Calculated properties

At the SG4 level, Cu2ZnIn2Se2S3 (Cm) (remark: doubtful: it includes the strain energy of another functional's geometry) shows a ΔE<sub>mix</sub> vs. Cm Cu<sub>2</sub>ZnIn<sub>2</sub>Se<sub>5</sub> and Cm Cu<sub>2</sub>ZnIn<sub>2</sub>S<sub>5</sub> of 6.807 meV atom⁻¹.